First-principles data

Q: What does r2SCAN meta-GGA give for the CuSi2N3 (101) surface [No. 9]?
A: The surface energy is 2.1 J/m2.

Q: What does r2SCAN meta-GGA give for the wurtzite-stannite CdCu2SiS4 (010) surface?
A: The surface energy is 0.2 J/m2.

Q: What does r2SCAN meta-GGA give for the Ta10Ge6Si (2-1-11) surface [No. 162]?
A: The surface energy is 2.0 J/m2.

Q: What does r2SCAN meta-GGA give for the (01-12) surface of KSc(CO3)2 [R-3]?
A: The surface energy is 0.5 J/m2.

Task: estimate the r2SCAN meta-GGA result for the CuPdEr3 (3-1-21) surface [No. 146].
Answer: surface energy 1.2 J/m2

Task: estimate the r2SCAN meta-GGA result for the Bi2Zr (211) surface [No. 140].
Answer: surface energy 0.8 J/m2

Q: What does r2SCAN meta-GGA give for the Co2VB4 (010) surface [No. 71] (without spin polarization)?
A: The surface energy is 2.8 J/m2.

Task: estimate the r2SCAN+rVV10 result for the Sn2ZnSe5 (001) surface [No. 2].
Answer: surface energy 0.1 J/m2

Task: estimate the r2SCAN meta-GGA result for the Zr2CCl2 (0001) surface [No. 164].
Answer: surface energy 0.0 J/m2

Task: estimate the GGA-PBEsol result for the Ni20Mo3B6 (311) surface [No. 225] (without spin polarization).
Answer: surface energy 2.8 J/m2

Q: What does r2SCAN meta-GGA give for the CoFe5Sc3 (11-20) surface [No. 164]?
A: The surface energy is 2.2 J/m2.

Task: estimate the r2SCAN+rVV10 result for the (201) surface of Al3SbP2 [P-4m2] (remark: may be polar).
Answer: surface energy 1.0 J/m2

Q: What does r2SCAN+rVV10 give for the CuGeSbTe (0001) surface [No. 166]?
A: The surface energy is 0.2 J/m2.

Q: What does r2SCAN meta-GGA give for the Ti2MnNdO6 (001) surface [No. 137]?
A: The surface energy is 1.4 J/m2.

Task: estimate the r2SCAN meta-GGA result for the MoSr3O6 (11-20) surface [No. 148].
Answer: surface energy 0.8 J/m2

Task: estimate the r2SCAN+rVV10 result for the (111) surface of PdGe2 [Pa-3].
Answer: surface energy 0.7 J/m2